DFT results

compound & system & method & remark & binding energy (positive if bound) relative to interstitial H 5.1 Å into the amorphous SiO2 (Fermi level at the CBM of monolayer MoS2) [eV] \\
\hline
O dangling bond (backed by one Si) with added H near the interface of amorphous SiO2 on monolayer MoS2 & at a depth of 0.5 Å in amorphous SiO$_2$ from interface 1 & HSE06+D3(BJ) & one site in one model; a lower structure may be missing; this method missed its lab check & 2.93 \\